Na8Li(CN2)3(N3)3 (space group R3m) by r²SCAN => static dielectric constant 6.0
KNaNbOF5 (space group Pna2_1) by r²SCAN => electronic permittivity 2.12, lowest optical vibration at Γ 45 cm⁻¹, highest vibration at Γ, with the longitudinal shift 959 cm⁻¹, mean frequency of the polar vibrations 151 cm⁻¹